Computed values

When Y on Zr's site in HfZrO4 (space group Pc) (polar orthorhombic phase, Hf and Zr in alternate (001) planes, charge +1, spin 1, about C1 symmetry, nucleus: Zr with 7 O at 2.08 to 2.19 Å, 2.13 Å from the atom with the most spin) is calculated with PBEsol on HSE06 geometries (remark: a lower, rearranged state exists), the CQ(⁹¹Zr) is 8.50 MHz and the Voronoi spin population of the atom is -0.017 electrons.
We ran DD-PBE0 on HSE06 geometries on La on Zr's site next to Sc on Zr's site in monoclinic ZrO2 (space group P21/c) (charge -1, spin 1/2, about C1 symmetry, nucleus: Zr with 7 O at 2.03 to 2.35 Å, 3.84 Å from the atom with the most spin) (remark: this charge is never the stable one) and found that its CQ(⁹¹Zr) is -24.5 MHz and its Voronoi spin population of the atom is 0.003 electrons.